DFT results

DFT (r2SCAN) gives a struck Ga lattice atom in GaInAs2 (CuAu-ordered zinc-blende lattice, recoiling atom coordinated by 4 As, 144-atom supercell at 0 K, launched along [0.33 -1 -0.5] (25° from the nearest bonded neighbour), 1.0 Å impact parameter on the As atom 2.3 Å ahead, one trajectory, recoil energy 11.9 eV) (remark: not checked against measurements) a stored energy of the relaxed damage of 3.52 eV.